Relaxed structures from a DFT study of these cases:
- a Si dangling bond (backed by three N) with added O near the interface of Si3N4 on the polar faces of Al0.25Ga0.75N
- a Si dangling bond (backed by three N) near the interface of Si3N4 on the polar faces of Al0.25Ga0.75N

They can include metastable forms and reference structures, such as a clean host or a free molecule. Learned potentials proposed many of the starting structures, and made any amorphous part.

A periodic cell (Al20Ga55H20N146OSi50, charge +1), relaxed in r2SCAN:
292
Lattice="11.4786 0 0 -0.4415 11.4701 0 -0.3003 -0.2072 23.7841" pbc="T T T"
H 7.292 10.351 0.012
N 10.185 1.222 0.481
N 0.044 6.65 0.534
N 6.981 2.027 0.742
N 9.189 4.422 0.663
N 6.156 5.231 0.655
N 3.801 2.72 0.816
N 0.759 3.534 0.834
N 2.119 8.929 0.846
N 10.562 9.714 0.814
N 4.298 11.109 0.777
N 1.62 0.438 0.931
N 3.094 5.831 0.93
N 8.322 7.443 0.914
N 5.221 8.136 0.967
N 7.47 10.463 0.999
Ga 8.748 2.525 1.246
Ga 10.157 7.897 1.332
Al 9.251 10.995 1.32
Ga 6.532 0.291 1.411
Ga 3.334 0.89 1.445
Al 0.396 1.699 1.361
Ga 5.6 3.05 1.432
Ga 10.971 4.894 1.395
Ga 7.929 5.655 1.435
Al 4.722 6.367 1.444
Ga 1.786 7.079 1.374
Al 0.829 10.212 1.414
Ga 2.568 4.131 1.453
Ga 3.876 9.387 1.535
Ga 6.985 8.677 1.557
N 8.785 2.539 3.241
N 9.226 10.962 3.233
N 0.356 1.778 3.271
N 5.654 3.364 3.318
N 10.964 4.869 3.303
N 7.827 5.576 3.343
N 10.107 7.867 3.289
N 0.858 10.104 3.322
N 6.523 0.244 3.356
N 3.487 0.985 3.381
N 2.571 4.086 3.395
N 4.818 6.364 3.357
N 1.735 7.139 3.368
N 3.886 9.36 3.447
N 6.949 8.647 3.459
Ga 1.677 0.468 3.933
Ga 10.097 1.263 3.946
Ga 7.006 2.039 3.938
Ga 9.203 4.311 3.949
Al 3.037 5.857 3.93
Ga 10.546 9.674 3.937
Ga 3.878 2.784 3.997
Ga 0.8 3.541 3.969
Al 6.087 5.102 3.957
Ga -0.032 6.632 3.994
Ga 8.336 7.378 3.98
Al 5.213 8.113 4.019
Al 2.128 8.883 4.01
Ga 7.455 10.467 3.976
Ga 4.342 11.178 4.047
N 6.107 5.062 5.838
N 2.998 5.863 5.848
N 1.693 0.479 5.896
N 10.095 1.248 5.892
N 6.983 1.982 5.893
N 3.896 2.773 5.925
N 0.775 3.563 5.918
N 9.251 4.319 5.891
N -0.031 6.575 5.94
N 8.336 7.378 5.909
N 5.19 8.149 5.893
N 2.159 8.871 5.905
N 10.534 9.671 5.883
N 7.419 10.48 5.921
N 4.369 11.153 5.989
Al 6.546 0.234 6.539
Ga 8.762 2.519 6.516
Ga 5.668 3.284 6.537
Ga 2.567 4.073 6.53
Al 10.982 4.82 6.524
Ga 7.873 5.576 6.497
Ga 4.774 6.338 6.52
Al 1.72 7.113 6.499
Ga 10.114 7.891 6.538
Ga 6.976 8.663 6.508
Al 3.891 9.384 6.528
Ga 9.21 10.935 6.548
Ga 3.452 0.984 6.572
Ga 0.383 1.757 6.565
Ga 0.829 10.163 6.562
N 6.537 0.228 8.436
N 10.991 4.801 8.416
N 7.826 5.564 8.428
N 1.727 7.106 8.384
N 6.946 8.636 8.447
N 3.923 9.34 8.414
N 3.422 1.015 8.528
N 0.418 1.711 8.531
N 8.756 2.513 8.451
N 5.631 3.296 8.488
N 2.612 4.017 8.484
N 4.829 6.325 8.473
N 10.107 7.922 8.475
N 0.847 10.204 8.529
N 9.213 10.925 8.494
Ga 9.199 4.322 9.032
Ga -0.039 6.612 9.031
Ga 8.316 7.37 9.018
Al 5.223 8.101 9.033
Ga 10.087 1.245 9.113
Ga 6.981 2.009 9.096
Al 3.899 2.768 9.108
Ga 0.841 3.527 9.138
Al 6.108 5.043 9.053
Ga 3.022 5.825 9.095
Ga 2.155 8.867 9.119
Ga 7.429 10.418 9.086
Ga 4.309 11.144 9.069
Al 1.719 0.465 9.178
Ga 10.559 9.703 9.197
N 6.13 5.004 10.943
N 8.345 7.383 10.925
N 5.212 8.09 10.919
N 3.905 2.769 11.005
N 9.194 4.313 10.952
N 2.967 5.843 11.039
N -0.017 6.645 10.951
N 7.434 10.411 11.044
N 4.262 11.053 11.006
N 1.692 0.46 11.105
N 10.069 1.298 11.055
N 7.039 1.982 11.063
N 0.819 3.498 11.134
N 2.182 8.808 11.084
N 10.56 9.758 11.213
Ga 10.966 4.869 11.527
Ga 6.468 0.166 11.586
Al 8.786 2.579 11.58
Ga 5.673 3.233 11.635
Ga 7.862 5.622 11.584
Ga 4.785 6.273 11.559
Ga 10.1 7.903 11.606
Ga 6.984 8.598 11.567
Al 3.93 9.27 11.614
Ga 3.484 0.974 11.711
Al 0.351 1.711 11.659
Al 1.671 7.071 11.678
Ga 2.604 4.061 11.786
Ga 9.132 11.027 11.759
Ga 0.946 10.117 11.872
H 0.219 1.509 13.234
H 3.772 1.134 13.296
N 6.092 -0.021 13.413
N 8.936 2.936 13.388
N 10.79 5.192 13.453
N 8.073 5.763 13.498
N 5.006 6.099 13.455
N 9.994 7.811 13.498
N 6.979 8.274 13.453
N 1.396 7.137 13.55
N 4.058 8.681 13.563
N 5.577 3.132 13.723
N 2.955 4.264 13.661
N 9.02 -0.015 13.8
N 1.578 9.818 13.817
H 6.549 3.376 13.947
H -0.018 4.525 13.868
Si 9.144 4.557 13.935
Si 8.396 7.406 14.004
Si 5.489 7.607 14.044
H 4.261 9.616 13.958
Si -0.213 6.83 14.114
Si 4.559 4.644 14.21
H 0.442 2.643 14.283
Si 2.384 8.328 14.319
H 9.319 10.959 14.35
Si 5.586 1.317 14.426
Si 6.954 11.163 14.478
Si 8.828 1.708 14.563
N 0.551 3.376 14.999
N 7.247 1.364 15.137
Si 2.173 3.882 15.119
Si 0.891 10.588 15.106
N 1.515 0.791 15.371
N 10.664 10.628 15.531
N 9.201 4.309 15.603
N 3.365 2.718 15.71
N 8.466 7.839 15.714
N 4.645 0.432 15.759
N 10.086 1.822 15.769
N 5.687 7.629 15.758
N 6.583 10.149 15.779
N 4.715 4.813 15.947
N -0.378 6.775 15.87
Si 10.615 3.443 16.017
N 2.804 8.02 16.015
Si -0.11 0.79 16.13
Si 3.015 1.154 16.135
H 9.048 5.104 16.209
N 1.959 5.226 16.263
Si 7.034 8.564 16.293
Si 9.807 7.567 16.745
N 1.283 10.009 16.749
Si 4.543 3.317 16.828
Si 4.371 7.904 16.753
Si 5.259 10.831 16.757
H 6.417 2.024 16.892
Si 0.504 5.733 17.002
Si 3.455 5.369 17.061
Si -0.369 10.18 17.149
Si 2.506 9.146 17.446
N 4.244 9.55 17.39
N 11.076 4.189 17.462
N 5.698 2.327 17.559
H 6.795 6.024 17.701
N 2.586 1.331 17.785
N 10.302 8.895 17.794
N -0.153 0.295 17.86
N 9.395 6.417 17.938
N 6.856 0.081 18.014
N 4.069 6.674 17.965
N 7.082 8.734 18.011
N 3.523 3.98 18.073
H 2.017 0.598 18.184
H 8.793 2.106 18.407
N 0.604 6.719 18.447
Si 7.925 5.977 18.641
Si 7.37 10.327 18.73
Si 2.654 2.714 18.78
Si 10.07 3.859 18.89
Si 5.918 1.222 18.969
N 9.633 2.18 18.979
N 8.354 4.398 19.155
Si 10.561 6.491 19.221
N 2.104 8.828 19.187
Si 10.353 0.659 19.271
N 8.971 10.645 19.363
Si 10.107 9.273 19.493
Si 6.499 8.099 19.576
Si 4.261 6.272 19.692
N 4.969 -0.086 19.798
N 1.274 3.011 19.809
Si 1.601 7.25 19.791
N 10.912 4.954 19.933
N 3.76 2.28 19.997
N 5.438 4.899 20.131
N 2.561 5.84 20.134
N 7.497 6.833 20.108
N 4.893 7.9 20.144
N 6.375 2.435 20.18
Si 7.136 3.965 20.238
N 9.898 7.748 20.17
N 6.632 9.733 20.173
N 2.126 0.292 20.361
Si 1.707 10.037 20.431
Si 1.11 4.637 20.461
N -0.037 9.865 20.456
Si 3.759 0.708 20.64
Si 4.882 3.323 20.565
Si 4.778 9.715 20.657
Si 1.115 1.577 20.892
N 10.978 0.918 20.995
H -0.395 10.678 20.971
Si 8.694 7.358 21.32
N 0.705 7.359 21.412
H 0.163 8.223 21.367
N 3.133 9.855 21.527
Si 7.259 10.076 21.767
N 8.367 0.269 22.017
N 7.427 4.177 21.984
N 0.777 4.823 22.18
N 9.549 6.013 22.214
N 8.21 8.734 22.173
N 4.054 0.904 22.323
N 4.533 3.547 22.256
N 5.527 10.133 22.264
H 7.563 0.811 22.354
Si 9.81 1.243 22.368
N 1.664 2.284 22.382
N 10.139 3.02 22.376
Si -0.154 6.242 22.498
Si 9.014 4.382 22.671
Si 5.877 4.472 22.682
Si 4.041 10.801 22.807
Si 3.391 2.358 22.88
Si 0.382 3.345 22.895
O 5.664 6.014 23.169
H 1.909 8.706 23.609
H 10.211 9.482 23.573
H 7.951 7.4 23.686
H 4.951 7.978 23.732

A periodic cell (Al20Ga55H20N146OSi50, charge +1), relaxed in r2SCAN:
292
Lattice="11.4786 0 0 -0.4415 11.4701 0 -0.3003 -0.2072 23.7841" pbc="T T T"
H 7.289 10.426 -0.002
N 10.163 1.187 0.46
N 0.005 6.632 0.531
N 9.14 4.412 0.677
N 6.043 5.126 0.659
N 6.955 2.005 0.753
N 3.779 2.713 0.835
N 0.702 3.506 0.842
N 2.096 8.902 0.83
N 10.538 9.685 0.81
N 4.284 11.087 0.791
N 1.61 0.416 0.93
N 3.058 5.808 0.924
N 8.28 7.396 0.894
N 5.209 8.067 0.879
N 7.447 10.449 0.993
Ga 8.708 2.506 1.235
Ga 5.652 3.232 1.336
Ga 10.115 7.864 1.327
Al 9.23 10.97 1.319
Ga 6.524 0.308 1.434
Al 0.372 1.669 1.359
Ga 10.918 4.875 1.4
Ga 7.796 5.6 1.405
Al 4.715 6.3 1.425
Ga 1.755 7.052 1.371
Al 0.813 10.191 1.412
Ga 3.32 0.899 1.459
Ga 2.533 4.106 1.454
Ga 6.956 8.655 1.511
Ga 3.869 9.332 1.494
N 8.769 2.522 3.235
N 9.211 10.944 3.227
N 0.337 1.756 3.267
N 5.64 3.348 3.304
N 10.943 4.853 3.304
N 7.797 5.56 3.33
N 4.798 6.344 3.345
N 10.083 7.85 3.28
N 0.843 10.085 3.317
N 6.508 0.224 3.366
N 3.47 0.964 3.386
N 2.55 4.067 3.394
N 1.714 7.122 3.361
N 6.925 8.629 3.421
N 3.876 9.331 3.411
Ga 1.663 0.451 3.929
Ga 10.076 1.25 3.939
Ga 6.973 2.038 3.915
Ga 9.175 4.299 3.933
Al 3.021 5.839 3.916
Ga 10.53 9.656 3.926
Ga 3.887 2.772 3.97
Ga 0.782 3.523 3.962
Al 6.064 5.074 3.951
Ga -0.053 6.616 3.985
Ga 8.308 7.355 3.954
Al 5.199 8.09 4
Al 2.118 8.864 3.993
Ga 7.437 10.445 3.961
Ga 4.327 11.154 4.032
N 6.096 5.054 5.836
N 2.989 5.853 5.838
N 1.684 0.47 5.892
N 10.086 1.239 5.886
N 6.974 1.974 5.883
N 3.888 2.763 5.912
N 0.765 3.552 5.912
N 9.24 4.311 5.882
N -0.04 6.567 5.932
N 8.324 7.37 5.89
N 5.183 8.14 5.878
N 2.155 8.861 5.891
N 10.527 9.661 5.873
N 7.412 10.467 5.909
N 4.36 11.14 5.978
Al 6.539 0.227 6.519
Ga 8.75 2.512 6.501
Ga 5.659 3.273 6.524
Ga 2.561 4.06 6.514
Al 10.973 4.81 6.511
Ga 7.863 5.568 6.481
Ga 4.766 6.329 6.505
Al 1.713 7.104 6.484
Ga 10.103 7.882 6.518
Ga 6.969 8.653 6.492
Al 3.886 9.376 6.517
Ga 0.823 10.154 6.545
Ga 9.203 10.926 6.534
Ga 3.446 0.978 6.557
Ga 0.375 1.749 6.555
N 6.538 0.23 8.423
N 8.758 2.511 8.444
N 10.993 4.796 8.407
N 7.829 5.562 8.417
N 1.729 7.103 8.373
N 6.95 8.636 8.436
N 3.924 9.34 8.406
N 3.424 1.016 8.52
N 0.419 1.712 8.523
N 5.63 3.295 8.482
N 2.613 4.015 8.475
N 4.829 6.324 8.464
N 10.108 7.919 8.459
N 0.847 10.202 8.515
N 9.214 10.926 8.485
Ga 9.202 4.32 9.018
Al 6.111 5.042 9.037
Ga -0.038 6.609 9.011
Ga 8.32 7.367 9.001
Al 5.227 8.098 9.013
Ga 10.092 1.247 9.101
Ga 6.982 2.012 9.083
Al 3.9 2.77 9.103
Ga 0.848 3.527 9.129
Ga 3.023 5.821 9.081
Ga 2.153 8.867 9.099
Ga 7.429 10.422 9.068
Ga 4.312 11.149 9.055
Al 1.72 0.465 9.161
Ga 10.56 9.701 9.177
N 9.208 4.318 10.942
N 6.143 5.011 10.932
N -0.007 6.646 10.934
N 8.362 7.385 10.911
N 5.228 8.094 10.9
N 10.085 1.305 11.048
N 3.913 2.781 11.009
N 2.977 5.849 11.033
N 7.44 10.428 11.033
N 4.274 11.064 10.998
N 1.697 0.465 11.086
N 7.05 1.998 11.057
N 0.838 3.507 11.135
N 2.185 8.817 11.069
N 10.568 9.76 11.2
Ga 10.981 4.872 11.514
Ga 4.795 6.277 11.535
Ga 7.006 8.609 11.531
Ga 6.474 0.186 11.575
Al 8.802 2.585 11.57
Ga 5.681 3.246 11.625
Ga 7.877 5.623 11.567
Ga 10.118 7.905 11.59
Al 3.939 9.279 11.569
Ga 3.482 0.98 11.711
Al 0.368 1.72 11.655
Al 1.677 7.078 11.653
Ga 9.146 11.034 11.735
Ga 2.622 4.074 11.803
Ga 0.951 10.134 11.854
H 0.269 1.531 13.241
H 3.705 1.138 13.287
N 6.123 0.068 13.416
N 8.979 2.942 13.378
N 10.823 5.196 13.447
N 5.038 6.126 13.436
N 7.021 8.294 13.422
N 8.099 5.76 13.486
N 1.41 7.155 13.528
N 10.023 7.808 13.487
N 4.081 8.716 13.511
N 2.988 4.316 13.691
N 9.053 0.009 13.796
N 5.607 3.18 13.754
N 1.591 9.85 13.812
H 6.585 3.437 13.941
H 0.018 4.53 13.857
Si 9.18 4.561 13.926
H 4.277 9.654 13.901
Si 8.426 7.403 13.975
Si 5.518 7.643 13.977
Si -0.188 6.832 14.113
Si 4.59 4.701 14.242
H 0.534 2.678 14.321
Si 2.397 8.359 14.26
H 9.345 10.969 14.339
Si 5.658 1.398 14.454
Si 6.987 11.217 14.464
Si 8.888 1.73 14.565
N 0.613 3.418 15.033
Si 0.933 10.591 15.137
N 7.307 1.407 15.164
Si 2.226 3.955 15.165
N 1.557 0.793 15.438
N 10.701 10.626 15.543
N 9.242 4.305 15.595
N 5.715 7.683 15.686
N 8.491 7.828 15.69
N 4.699 0.525 15.77
N 10.145 1.83 15.773
N 3.418 2.791 15.752
N 6.612 10.196 15.757
N -0.359 6.761 15.882
N 2.828 8.057 15.938
Si 10.662 3.452 16.026
N 4.75 4.907 16.001
Si -0.085 0.774 16.171
Si 3.056 1.225 16.164
H 9.069 5.089 16.21
Si 7.07 8.597 16.209
N 2.015 5.295 16.319
Si 4.392 8.055 16.608
Si 9.806 7.525 16.749
Si 5.283 10.892 16.731
N 1.293 9.966 16.786
H 6.464 2.111 16.909
Si 4.581 3.406 16.883
Si 0.529 5.731 17.03
Si 3.508 5.488 17.148
Si -0.363 10.139 17.156
N 4.254 9.629 17.348
N -0.379 4.18 17.484
Si 2.524 9.092 17.47
N 5.763 2.405 17.602
H 6.837 5.936 17.657
N 2.618 1.412 17.81
N 10.288 8.859 17.795
N -0.179 0.236 17.894
N 7.069 8.706 17.929
N 6.872 0.064 18.035
N 9.403 6.376 17.955
N 4.008 6.996 17.951
N 3.555 4.072 18.113
H 2.041 0.682 18.204
H 8.832 2.087 18.336
N 0.642 6.685 18.494
Si 7.933 5.886 18.645
Si 7.304 10.244 18.732
Si 2.687 2.795 18.818
Si 10.088 3.821 18.914
Si 6.013 1.276 18.959
N 9.638 2.139 18.958
N 8.372 4.341 19.213
Si 10.579 6.457 19.246
N 4.805 7.093 19.196
N 2.155 8.781 19.212
Si 10.307 0.606 19.288
Si 6.358 7.904 19.31
N 8.889 10.567 19.4
Si 10.077 9.22 19.49
N 4.943 0.061 19.735
N 1.263 2.993 19.816
Si 1.686 7.173 19.824
N 3.746 2.319 20.05
N 5.512 4.546 20.021
N 10.917 4.924 19.955
N 7.409 6.803 20.065
N 6.389 9.512 20.117
N 2.598 5.727 20.228
N 9.862 7.704 20.175
N 2.089 0.266 20.34
N 6.521 2.258 20.305
Si 7.145 3.903 20.312
Si 4.408 5.836 20.393
N -0.043 9.824 20.425
Si 1.702 10.013 20.384
Si 1.091 4.591 20.519
Si 3.684 0.75 20.628
Si 5.011 3.09 20.725
Si 4.829 10.143 20.673
Si 1.072 1.561 20.887
N 10.945 0.88 20.989
H -0.4 10.631 20.953
Si 8.626 7.305 21.284
H 0.175 8.175 21.327
N 0.716 7.313 21.406
N 3.231 9.884 21.449
Si 7.242 10.026 21.735
N 8.368 0.2 21.979
N 7.301 4.33 22.032
O 4.984 6.139 21.952
N 8.137 8.68 22.129
N 0.724 4.79 22.217
N 9.505 6 22.203
N 5.568 10.354 22.245
H 7.55 0.74 22.28
N 3.972 0.913 22.316
N 4.533 3.521 22.31
Si 9.776 1.213 22.371
N 1.599 2.259 22.385
N 10.048 2.999 22.364
Si -0.197 6.219 22.507
Si 8.913 4.386 22.696
Si 5.669 4.781 22.704
Si 3.342 2.387 22.909
Si 0.303 3.311 22.909
Si 4.045 10.868 22.856
H 4.915 7.86 23.64
H 1.863 8.66 23.594
H 10.205 9.461 23.57
H 7.933 7.348 23.668

A periodic cell (Al20Ga55H20N146OSi50, charge +1), relaxed in r2SCAN:
292
Lattice="11.4786 0 0 -0.4415 11.4701 0 -0.3003 -0.2072 23.7841" pbc="T T T"
H 7.296 10.281 0.018
N 10.203 1.183 0.493
N 0.018 6.621 0.588
N 9.189 4.395 0.719
N 6.997 1.978 0.776
N 3.84 2.713 0.838
N 6.108 5.027 0.775
N 2.124 8.89 0.836
N 10.562 9.671 0.822
N 4.313 11.09 0.782
N 1.641 0.408 0.934
N 0.752 3.501 0.876
N 3.098 5.796 0.938
N 8.299 7.366 0.943
N 5.238 8.043 0.919
N 7.471 10.411 1.003
Ga 8.747 2.483 1.263
Al 9.251 10.956 1.321
Ga 6.548 0.274 1.425
Ga 3.358 0.893 1.442
Al 0.407 1.659 1.375
Ga 5.693 3.173 1.413
Ga 10.96 4.86 1.437
Al 4.758 6.269 1.448
Ga 1.791 7.042 1.379
Ga 10.133 7.856 1.359
Al 0.842 10.18 1.41
Ga 2.583 4.091 1.467
Ga 7.851 5.568 1.473
Ga 3.9 9.331 1.487
Ga 6.977 8.627 1.551
N 9.227 10.929 3.232
N 0.36 1.74 3.28
N 8.791 2.504 3.259
N 10.966 4.834 3.336
N 10.1 7.837 3.305
N 0.861 10.069 3.318
N 6.531 0.202 3.367
N 3.492 0.95 3.381
N 5.666 3.314 3.356
N 2.579 4.048 3.406
N 7.827 5.538 3.382
N 4.824 6.319 3.368
N 1.736 7.104 3.371
N 3.896 9.317 3.412
N 6.946 8.608 3.455
Ga 1.687 0.435 3.921
Ga 10.098 1.231 3.946
Ga 7 2.006 3.937
Al 3.042 5.82 3.924
Ga 10.548 9.646 3.928
Ga 3.905 2.748 3.987
Ga 0.809 3.504 3.969
Ga 9.202 4.274 3.962
Al 6.086 5.049 3.975
Ga -0.031 6.602 3.996
Ga 8.328 7.337 3.981
Al 5.213 8.072 4.008
Al 2.138 8.85 3.988
Ga 7.456 10.428 3.967
Ga 4.347 11.138 4.026
N 2.998 5.834 5.844
N 1.695 0.455 5.887
N 10.095 1.222 5.893
N 6.987 1.954 5.901
N 3.898 2.746 5.923
N 0.777 3.534 5.916
N 9.249 4.289 5.903
N 6.106 5.033 5.855
N -0.033 6.549 5.941
N 8.331 7.351 5.91
N 5.189 8.123 5.887
N 2.164 8.845 5.888
N 10.533 9.648 5.873
N 7.421 10.452 5.915
N 4.371 11.126 5.977
Al 6.549 0.211 6.523
Ga 0.383 1.732 6.549
Ga 8.76 2.491 6.515
Ga 5.668 3.253 6.533
Ga 2.569 4.041 6.516
Al 10.98 4.787 6.511
Ga 7.872 5.547 6.492
Ga 4.774 6.309 6.502
Al 1.721 7.086 6.477
Ga 10.108 7.869 6.513
Ga 6.978 8.64 6.49
Al 3.893 9.363 6.508
Ga 0.829 10.14 6.53
Ga 9.209 10.911 6.535
Ga 3.455 0.962 6.55
N 6.54 0.22 8.425
N 10.986 4.767 8.402
N 7.826 5.543 8.426
N 1.722 7.083 8.365
N 10.098 7.906 8.448
N 6.951 8.625 8.432
N 3.924 9.33 8.401
N 3.422 1.005 8.509
N 0.414 1.698 8.514
N 8.755 2.493 8.456
N 5.629 3.279 8.49
N 2.61 3.995 8.475
N 4.83 6.304 8.457
N 0.841 10.188 8.498
N 9.208 10.911 8.483
Ga 9.196 4.302 9.025
Al 6.109 5.025 9.042
Ga -0.059 6.583 8.973
Ga 8.312 7.348 8.995
Al 5.23 8.079 8.984
Ga 4.313 11.149 9.034
Al 1.716 0.454 9.136
Ga 10.09 1.229 9.099
Ga 6.98 2.001 9.092
Al 3.899 2.755 9.104
Ga 0.842 3.508 9.126
Ga 3.026 5.801 9.059
Ga 2.144 8.853 9.061
Ga 7.424 10.409 9.069
Ga 10.553 9.684 9.157
N 6.13 5.001 10.938
N -0.06 6.611 10.882
N 8.339 7.365 10.904
N 5.226 8.075 10.865
N 1.682 0.458 11.043
N 10.076 1.283 11.044
N 3.905 2.771 11.01
N 9.187 4.3 10.952
N 2.967 5.834 11.005
N 2.171 8.802 11.038
N 7.421 10.42 11.037
N 4.268 11.073 10.974
N 7.038 1.996 11.07
N 0.821 3.488 11.134
N 10.55 9.74 11.173
Ga 10.959 4.849 11.513
Ga 4.782 6.273 11.526
Al 1.624 7.041 11.539
Ga 6.993 8.595 11.523
Al 3.94 9.286 11.454
Ga 6.458 0.189 11.579
Al 0.36 1.694 11.644
Al 8.798 2.563 11.574
Ga 5.666 3.244 11.64
Ga 7.862 5.61 11.585
Ga 10.094 7.886 11.564
Ga 3.457 0.97 11.707
Ga 9.136 11.012 11.724
Ga 2.606 4.064 11.786
Ga 0.919 10.145 11.794
H 0.289 1.435 13.225
H 3.588 1.103 13.271
N 6.106 0.124 13.425
N 9.028 2.899 13.378
N 5.034 6.137 13.423
N 1.292 7.146 13.377
N 7.012 8.285 13.408
N 4.148 8.773 13.389
N 10.797 5.177 13.452
N 8.086 5.737 13.518
N 9.978 7.803 13.454
N 2.938 4.34 13.667
N 1.584 9.868 13.709
N 9.057 -0.033 13.804
N 5.579 3.22 13.805
H 4.286 9.715 13.792
H -0.004 4.511 13.857
Si 9.171 4.524 13.933
Si 2.331 8.353 13.92
H 6.548 3.517 13.979
Si 8.401 7.403 13.984
Si 5.527 7.639 13.991
Si -0.252 6.825 14.083
H 0.487 2.563 14.29
Si 4.516 4.753 14.256
H 9.329 10.893 14.327
Si 5.701 1.457 14.498
Si 6.973 11.233 14.458
Si 8.936 1.691 14.576
N 0.573 3.316 14.985
Si 2.15 3.932 15.116
N 7.347 1.419 15.159
N 3.207 7.875 15.25
Si 1.061 10.47 15.175
N 1.659 0.672 15.49
N 9.227 4.215 15.595
N 10.836 10.512 15.591
N 5.784 7.681 15.723
N 8.486 7.912 15.68
N 6.569 10.227 15.749
N 4.717 0.586 15.784
N 10.193 1.721 15.799
N 3.373 2.846 15.753
N -0.444 6.785 15.857
Si 10.661 3.37 16.024
N 4.6 5.031 16.021
Si 0.004 0.676 16.181
Si 3.09 1.268 16.198
H 9.059 4.991 16.222
N 1.827 5.278 16.207
Si 7.083 8.666 16.245
Si 4.352 8.108 16.432
Si 5.267 10.936 16.735
Si 9.766 7.581 16.756
N 1.437 9.637 16.783
Si 4.47 3.532 16.916
H 6.366 2.244 16.977
Si 0.404 5.747 17.015
Si 3.253 5.592 17.07
Si -0.201 10.041 17.2
N 4.23 9.609 17.28
N 11.044 4.187 17.462
N 3.319 7.265 17.531
N 5.625 2.494 17.636
H 6.679 5.989 17.686
N 2.601 1.496 17.825
Si 2.626 8.949 17.82
N 10.297 8.87 17.837
N 0.006 0.194 17.908
N 9.272 6.416 17.936
N 6.83 0.188 17.992
N 7.178 8.883 17.957
N 3.42 4.212 18.117
H 2.02 0.765 18.218
H 8.853 2.002 18.344
N 0.493 6.746 18.471
Si 7.821 5.863 18.604
Si 7.418 10.49 18.7
Si 2.617 2.883 18.843
N 9.686 2.131 18.917
Si 10.03 3.825 18.872
Si 5.869 1.291 18.983
N 8.306 4.32 19.146
Si 10.452 6.47 19.229
Si 10.456 0.65 19.282
Si 6.57 8.312 19.447
N 2.08 8.782 19.438
N 9.01 10.698 19.35
Si 10.085 9.28 19.522
N 4.909 -0.064 19.762
N 1.183 2.989 19.835
N 10.756 4.934 19.95
Si 1.515 7.154 19.925
N 3.769 2.373 20.003
N 5.669 4.797 20.071
N 7.322 6.843 20.109
N 5.03 7.971 20.113
N 6.67 9.885 20.131
N 2.233 5.663 20.173
N 9.764 7.746 20.16
N 6.387 2.34 20.279
Si 7.2 3.834 20.341
N 2.118 0.3 20.406
Si 0.928 4.607 20.494
N -0.083 9.858 20.546
Si 3.74 0.78 20.635
Si 4.925 3.354 20.645
Si 1.679 10.049 20.582
Si 5.606 6.416 20.679
Si 4.786 9.81 20.684
Si 1.11 1.592 20.937
N 10.985 0.919 21.03
H -0.46 10.684 21.031
Si 8.666 7.38 21.396
N 0.597 7.373 21.508
H 0.102 8.265 21.482
N 3.155 9.882 21.605
Si 7.257 10.154 21.763
N 8.372 0.304 22.036
N 7.399 4.188 22.073
N 0.641 4.812 22.223
N 8.142 8.764 22.167
N 5.547 10.211 22.247
N 4.078 0.966 22.311
N 4.543 3.647 22.29
N 9.475 6.035 22.274
O 5.556 6.231 22.294
H 7.575 0.846 22.395
Si 9.814 1.241 22.405
N 1.673 2.316 22.41
N 10.107 3.004 22.413
Si -0.226 6.243 22.573
Si 8.977 4.364 22.741
Si 5.826 4.671 22.841
Si 4.056 10.863 22.829
Si 3.423 2.424 22.905
Si 0.357 3.33 22.947
H 1.902 8.655 23.6
H 10.223 9.442 23.582
H 7.929 7.285 23.717
H 4.978 7.844 23.682
